Ru2Co2Pt3Ge2Si2 (P3m1) was studied in MACE-MPA-0 (machine-learned potential) (remark: doubtful: the cell and its end members may not have kept one structure), where its ΔE_mix vs. P3m1 Ru₂Co₅Ge₂Si₂ and P3m1 Ru₂Pt₅Ge₂Si₂ equals 41.07 meV per atom.